Computed values

DFT-r2SCAN run on HP3-silicon(IV) sulfide, (101) facet, half a plane of S termination above S and Si finished: calculated E_g(surface) = 1.10 eV
DFT-r2SCAN run on BaRh2Ge4S6 [Pbca], (010) surface, ending in half a plane of Ba over S finished: calculated E_g(surface) = 1.59 eV
DFT-r2SCAN run on CaMg5As4 [P-3m1], (0001) facet, half a plane of Mg termination above As finished: calculated E_g(surface) = 1.51 eV
DFT-r2SCAN run on SbO(AsO4) [P212121], (011) surface, ending in O over O, As and O finished: calculated E_g(surface) = 0.00 eV
r²SCAN+rVV10 run on UTe4Br5 [P-1], (010) surface, ending in Br over Br and Te finished: calculated E_g(surface) = 0.69 eV
r²SCAN+rVV10 run on AgCuZrTe3 [C2/m], (100) facet, Cu termination above Te finished: calculated E_g(surface) = 0.38 eV
r²SCAN+U run on NaMnF4 [P21/c], (010) surface, ending in F over F and NaMn finished: calculated E_g(surface) = 1.67 eV
r²SCAN+U run on Sr3Fe2WO9 [C2/m], (110) surface, ending in half a plane of Fe over O (out of SrO3), half a plane of Fe, SrO2 (out of SrO3), half a plane of Fe and SrO finished: calculated E_g(surface) = 1.57 eV
DFT-r2SCAN run on β-dimagnesium diphosphate, (11-1) facet, half a plane of O termination above half a plane of O and P finished: calculated E_g(surface) = 4.78 eV
DFT-r2SCAN run on ScRhZn4 [F-43m], (100) surface, ending in half a plane of Rh over 2 Zn finished: calculated E_g(surface) = 0.00 eV
DFT-r2SCAN run on Hf2Pt2InSb [I-42d], (101) facet, half a plane of Pt termination above HfSb finished: calculated E_g(surface) = 0.33 eV
DFT-r2SCAN run on Ca4PNSe [Cmcm], (110) facet, half a plane of Ca termination above Ca finished: calculated E_g(surface) = 0.86 eV
DFT-r2SCAN run on Ca2HfS4 [Cmmm], (010) surface, ending in half a plane of HfS2 over S finished: calculated E_g(surface) = 1.89 eV
r²SCAN+rVV10 run on Ba3GaS4Br [Pnma], (010) facet, Ba termination above S finished: calculated E_g(surface) = 3.28 eV
r²SCAN+rVV10 run on B4 magnesium selenide, (21-30) facet, MgSe termination above MgSe finished: calculated E_g(surface) = 3.33 eV
DFT-r2SCAN run on Ca10(PO4)6Se [P-3], (01-11) facet, half a plane of O termination above half a plane of Ca, half a plane of O and O finished: calculated E_g(surface) = 3.17 eV
r²SCAN+U run on TlCrO3 [Pnma], (100) surface, ending in 2 O over TlO finished: calculated E_g(surface) = 0.32 eV
DFT-r2SCAN run on Sr2SiS4 [P21/m], (001) surface, ending in Sr over S finished: calculated E_g(surface) = 3.40 eV
DFT-r2SCAN run on orthorhombic lutetium orthoaluminate, (010) facet, half a plane of LuO termination above O finished: calculated E_g(surface) = 3.68 eV
DFT-r2SCAN run on SrMnAsF [P4/nmm], (102) facet, MnF termination above As finished: calculated E_g(surface) = 0.91 eV
DFT-r2SCAN run on Cu3PSe4 [Pmn21], (100) surface, ending in half a plane of Cu2Se2 over CuPSe2 finished: calculated E_g(surface) = 0.34 eV
DFT-r2SCAN run on YNiSb [F-43m], (110) surface, ending in YNiSb over YNiSb finished: calculated E_g(surface) = 0.40 eV
DFT-r2SCAN run on CuNbO3F [P-1], (100) facet, F termination above CuNbO2 finished: calculated E_g(surface) = 1.61 eV
DFT-r2SCAN run on monoclinic aluminum orthoniobate [C2/m], (100) facet, O termination above Nb finished: calculated E_g(surface) = 3.27 eV
DFT-r2SCAN run on Sr2YInS5 [Cmc2_1], (100) facet, half a plane of Sr2YInS5 termination above Sr2YInS5 finished: calculated E_g(surface) = 1.71 eV
r²SCAN+rVV10 run on TlSnPS4 [Pna21], (110) surface, ending in Tl over S finished: calculated E_g(surface) = 1.75 eV
r²SCAN+U run on spinel ZnFe2O4 [Fd-3m], (110) surface, ending in half a plane of O over half a plane of Fe, half a plane of O and ZnFeO2 finished: calculated E_g(surface) = 1.44 eV
DFT-r2SCAN run on NiMnSe2 [P-3m1], (10-10) facet, Se termination above NiMn finished: calculated E_g(surface) = 0.21 eV
DFT-r2SCAN run on ordered Ga0.5Al0.5P [P-4m2], (001) facet, half a plane of Ga termination above P finished: calculated E_g(surface) = 1.20 eV
DFT-r2SCAN run on LiSi2B [P4_2/nmc], (001) facet, Li termination above Si finished: calculated E_g(surface) = 0.00 eV
DFT-r2SCAN run on RhSnS [P21/c], (010) surface, ending in SnS over Rh finished: calculated E_g(surface) = 0.00 eV
r²SCAN+rVV10 run on BaBAsS4 [Pnma], (001) facet, Ba termination above 2 S finished: calculated E_g(surface) = 2.66 eV